DFT results

* La3Cr2N6 (space group I4/mmm): DFT-r2SCAN hyperbolic bandwidth 0.00 eV, C* 2, CIELAB lightness 61.8, a* 0.00, b* component in CIE L*a*b* color space -2, lowest principal plasma energy 0.25 eV
* Mg5Cd6 (space group Cmmm): DFT-r2SCAN hyperbolic bandwidth 0.00 eV, C* 0.0, CIELAB lightness 94, a* 0.00, b* component in CIE L*a*b* color space 0.0, lowest principal plasma energy 5.60 eV
* Ti3AlO (space group Cmcm): DFT-r2SCAN hyperbolic bandwidth 0.00 eV, C* 3, CIELAB lightness 78, a* -1, b* component in CIE L*a*b* color space 2, lowest principal plasma energy 2.12 eV
* NbTeSe (space group P63mc): DFT-r2SCAN hyperbolic bandwidth 0.25 eV, C* 9, CIELAB lightness 69, a* -9, b* component in CIE L*a*b* color space 4, lowest principal plasma energy 1.52 eV
* Pt5Te4 (space group P21/c): DFT-r2SCAN hyperbolic bandwidth 0.00 eV, C* 7.8, CIELAB lightness 80, a* -1, b* component in CIE L*a*b* color space 8, lowest principal plasma energy 2.82 eV
* Co2Ge (space group Pnma): DFT-r2SCAN hyperbolic bandwidth 0.00 eV, C* 5, CIELAB lightness 78.8, a* 1, b* component in CIE L*a*b* color space 5, lowest principal plasma energy 2.93 eV
* Fe7Co2 (space group P-3m1): DFT-r2SCAN hyperbolic bandwidth 0.00 eV, C* 4, CIELAB lightness 79, a* -1, b* component in CIE L*a*b* color space 4, lowest principal plasma energy 5.90 eV
* SrCu4Si (space group Cmmm): DFT-r2SCAN hyperbolic bandwidth 0.00 eV, C* 11, CIELAB lightness 80, a* 2, b* component in CIE L*a*b* color space 11, lowest principal plasma energy 4.66 eV
* LaSc2S4 (space group Pnma): DFT-r2SCAN hyperbolic bandwidth 0.00 eV, C* 10, CIELAB lightness 49.4, a* 1, b* component in CIE L*a*b* color space -10, lowest principal plasma energy 1.01 eV
* Bi3AsTe2 (space group C2/c): r2SCAN+rVV10 hyperbolic bandwidth 0.00 eV, C* 1, CIELAB lightness 93.1, a* 0.00, b* component in CIE L*a*b* color space 0.0, lowest principal plasma energy 4.32 eV
* ScRuSn (space group I4/mmm): DFT-r2SCAN hyperbolic bandwidth 0.01 eV, C* 6, CIELAB lightness 78, a* -6, b* component in CIE L*a*b* color space 2, lowest principal plasma energy 1.60 eV
* Y3MgIn2 (space group Cmmm): DFT-r2SCAN hyperbolic bandwidth 0.00 eV, C* 1, CIELAB lightness 81, a* 0.00, b* component in CIE L*a*b* color space 1, lowest principal plasma energy 2.22 eV
* SrGa2 (space group P6/mmm): DFT-r2SCAN hyperbolic bandwidth 0.00 eV, C* 17, CIELAB lightness 72, a* 13, b* component in CIE L*a*b* color space 11, lowest principal plasma energy 2.72 eV
* SrBiSb (space group Cmcm): r2SCAN+rVV10 hyperbolic bandwidth 0.70 eV, C* 10, CIELAB lightness 77, a* 5, b* component in CIE L*a*b* color space 8, lowest principal plasma energy 1.21 eV
* Hf2Ta2Rh (space group I4/mmm): DFT-r2SCAN hyperbolic bandwidth 0.00 eV, C* 3, CIELAB lightness 77.9, a* 3, b* component in CIE L*a*b* color space 0.0, lowest principal plasma energy 2.93 eV
* TiTaMo (space group C2/m): r2SCAN+rVV10 hyperbolic bandwidth 0.00 eV, C* 3, CIELAB lightness 79, a* 2, b* component in CIE L*a*b* color space 3, lowest principal plasma energy 3.81 eV
* AuIrTe4 (space group P2/m): DFT-r2SCAN hyperbolic bandwidth 0.00 eV, C* 5.3, CIELAB lightness 78, a* -2, b* component in CIE L*a*b* color space 5, α_sol (flat surface) 48 %
* Au2InGa (space group Pmmn): DFT-r2SCAN hyperbolic bandwidth 0.00 eV, C* 1, CIELAB lightness 91, a* -1, b* component in CIE L*a*b* color space 0.0, lowest principal plasma energy 6.93 eV
* Rh5Cu (space group P4/mmm): DFT-r2SCAN hyperbolic bandwidth 0.00 eV, C* 3, CIELAB lightness 91, a* 0.00, b* component in CIE L*a*b* color space 3, lowest principal plasma energy 6.43 eV
* HfNbN (space group P4/nmm): DFT-r2SCAN hyperbolic bandwidth 0.00 eV, C* 21, CIELAB lightness 76.6, a* 7, b* component in CIE L*a*b* color space 20, lowest principal plasma energy 4.33 eV
* FeCo2B (space group Pnma): DFT-r2SCAN hyperbolic bandwidth 0.00 eV, C* 3, CIELAB lightness 81, a* 0.00, b* component in CIE L*a*b* color space 3, lowest principal plasma energy 2.80 eV
* Ca7Bi3O2 (space group Cmmm): DFT-r2SCAN hyperbolic bandwidth 0.00 eV, C* 4, CIELAB lightness 64, a* -2, b* component in CIE L*a*b* color space -3, lowest principal plasma energy 0.81 eV
* Hf2Zr2N3 (space group C2/m): DFT-r2SCAN hyperbolic bandwidth 0.00 eV, C* 6, CIELAB lightness 82, a* -2, b* component in CIE L*a*b* color space 6, lowest principal plasma energy 3.74 eV
* DyScSb (space group P4/nmm): DFT-r2SCAN hyperbolic bandwidth 0.00 eV, C* 4, CIELAB lightness 67, a* 4, b* component in CIE L*a*b* color space -1, lowest principal plasma energy 1.70 eV
* Co3Al2Si (space group P4/mmm): DFT-r2SCAN hyperbolic bandwidth 0.00 eV, C* 2, CIELAB lightness 70, a* -1, b* component in CIE L*a*b* color space 0.0, lowest principal plasma energy 4.61 eV
* La3B2N4 (space group Immm): DFT-r2SCAN hyperbolic bandwidth 0.08 eV, C* 3, CIELAB lightness 53, a* -2, b* component in CIE L*a*b* color space -2, lowest principal plasma energy 1.83 eV
* Li3YIn4 (space group R-3m): r2SCAN+rVV10 hyperbolic bandwidth 0.00 eV, C* 5, CIELAB lightness 86, a* -2, b* component in CIE L*a*b* color space 4, lowest principal plasma energy 4.51 eV
* Mg4In3 (space group Immm): DFT-r2SCAN hyperbolic bandwidth 0.00 eV, C* 1, CIELAB lightness 94, a* -1, b* component in CIE L*a*b* color space 1, lowest principal plasma energy 7.58 eV
* FeGe2 (space group I4/mcm): DFT-r2SCAN hyperbolic bandwidth 0.00 eV, C* 2, CIELAB lightness 80, a* 1, b* component in CIE L*a*b* color space -2, lowest principal plasma energy 2.24 eV
* orthorhombic TiNiSi: DFT-r2SCAN hyperbolic bandwidth 0.00 eV, C* 2, CIELAB lightness 78, a* -1, b* component in CIE L*a*b* color space 2, α_sol (flat surface) 44 %
* LaCoSiN (space group P4/nmm): DFT-r2SCAN hyperbolic bandwidth 0.00 eV, C* 2, CIELAB lightness 65, a* 1, b* component in CIE L*a*b* color space -2, lowest principal plasma energy 3.33 eV
* Bi4As3S (space group Pm): DFT-r2SCAN hyperbolic bandwidth 0.00 eV, C* 1, CIELAB lightness 90, a* -1, b* component in CIE L*a*b* color space -1, lowest principal plasma energy 3.48 eV